Ca2Zn12Al5 intermetallic in R-3m by DFT (r2SCAN) => shear modulus μ 45.8 GPa, Young's modulus E 115 GPa, ν 0.25, ρ_calc 5.34 g cm⁻³, inverse volume compressibility 77.4 GPa, universal anisotropy index (5G_V/G_R + K_V/K_R − 6) 0.05
CaCoSn2 intermetallic in Cmcm by DFT (r2SCAN) => shear modulus μ 42.2 GPa, Young's modulus E 102 GPa, ν 0.21, ρ_calc 6.57 g cm⁻³, inverse volume compressibility 56.6 GPa, universal anisotropy index (5G_V/G_R + K_V/K_R − 6) 0.63
YMgNi2Ga2 intermetallic in P-3m1 by DFT (r2SCAN) => shear modulus μ 43.1 GPa, Young's modulus E 113 GPa, ν 0.31, ρ_calc 6.17 g cm⁻³, inverse volume compressibility 97.7 GPa, universal anisotropy index (5G_V/G_R + K_V/K_R − 6) 1.3
CaHfZn2 intermetallic in P4/mmm by DFT (r2SCAN) => shear modulus μ 40.4 GPa, Young's modulus E 102 GPa, ν 0.26, ρ_calc 7.11 g cm⁻³, inverse volume compressibility 70.3 GPa, universal anisotropy index (5G_V/G_R + K_V/K_R − 6) 1.1
CrRh6Pt intermetallic in P4/mmm by DFT (r2SCAN) => shear modulus μ 145 GPa, Young's modulus E 365 GPa, ν 0.26, ρ_calc 13 g cm⁻³, inverse volume compressibility 250 GPa, universal anisotropy index (5G_V/G_R + K_V/K_R − 6) 0.36
Sm2As4O9 in P-1 by DFT (r2SCAN) => shear modulus μ 27.4 GPa, Young's modulus E 66.2 GPa, ν 0.21, ρ_calc 5.34 g cm⁻³, inverse volume compressibility 30.5 GPa, universal anisotropy index (5G_V/G_R + K_V/K_R − 6) 2.3
CaEu2SbO6 in P21/c by DFT (r2SCAN) => shear modulus μ 68.0 GPa, Young's modulus E 175 GPa, ν 0.29, ρ_calc 6.82 g cm⁻³, inverse volume compressibility 138 GPa, universal anisotropy index (5G_V/G_R + K_V/K_R − 6) 0.15
Sr5Cu2Zn intermetallic in I4/mcm by DFT (r2SCAN) => shear modulus μ 11.5 GPa, Young's modulus E 29.5 GPa, ν 0.29, ρ_calc 3.85 g cm⁻³, inverse volume compressibility 23.0 GPa, universal anisotropy index (5G_V/G_R + K_V/K_R − 6) 0.06
terbium sulfide Tb2S3 in Pnma by DFT (r2SCAN) => shear modulus μ 45.7 GPa, Young's modulus E 116 GPa, ν 0.27, ρ_calc 6.31 g cm⁻³, inverse volume compressibility 84.4 GPa, universal anisotropy index (5G_V/G_R + K_V/K_R − 6) 0.27 [measured: density = 6.35 g/cm³ (type A, calculated (X-ray) density)]
scandium ruthenium phosphide ScRu2P2 in I4/mmm by DFT (r2SCAN) => shear modulus μ 102 GPa, Young's modulus E 261 GPa, ν 0.28, ρ_calc 6.99 g cm⁻³, inverse volume compressibility 198 GPa, universal anisotropy index (5G_V/G_R + K_V/K_R − 6) 0.38
Y2AuZn3Ga4 in P-4m2 by DFT (r2SCAN) => shear modulus μ 41.4 GPa, Young's modulus E 108 GPa, ν 0.30, ρ_calc 7.72 g cm⁻³, inverse volume compressibility 91.1 GPa, universal anisotropy index (5G_V/G_R + K_V/K_R − 6) 0.18
calcium lanthanum copper oxide CaLaCu2O5 in P4/mmm by DFT (r2SCAN) => shear modulus μ 81.0 GPa, Young's modulus E 205 GPa, ν 0.27, ρ_calc 6.20 g cm⁻³, inverse volume compressibility 141 GPa, universal anisotropy index (5G_V/G_R + K_V/K_R − 6) 0.71
lithium zirconium selenide Li2ZrSe3 in C2/m by DFT (r2SCAN) => shear modulus μ 27.7 GPa, Young's modulus E 68.2 GPa, ν 0.23, ρ_calc 4.56 g cm⁻³, inverse volume compressibility 42.1 GPa, universal anisotropy index (5G_V/G_R + K_V/K_R − 6) 0.25
magnesium ruthenium phosphide MgRu2P in Cmcm by DFT (r2SCAN) => shear modulus μ 89.5 GPa, Young's modulus E 226 GPa, ν 0.27, ρ_calc 7.48 g cm⁻³, inverse volume compressibility 156 GPa, universal anisotropy index (5G_V/G_R + K_V/K_R − 6) 0.40
Cs2MnFe(CN)6 in Fm-3m by DFT (r2SCAN) => shear modulus μ 14.1 GPa, Young's modulus E 38.9 GPa, ν 0.38, ρ_calc 3.07 g cm⁻³, inverse volume compressibility 54.7 GPa, universal anisotropy index (5G_V/G_R + K_V/K_R − 6) 6.0
V6Fe5Co in Immm by DFT (r2SCAN) => shear modulus μ 88.4 GPa, Young's modulus E 216 GPa, ν 0.22, ρ_calc 7.16 g cm⁻³, inverse volume compressibility 129 GPa, universal anisotropy index (5G_V/G_R + K_V/K_R − 6) 0.17